First-principles data

RuO2 (P42/mnm) was studied in HSEsol, where its spin magnetic moment μS on the ruthenium atom equals 1.02 μB.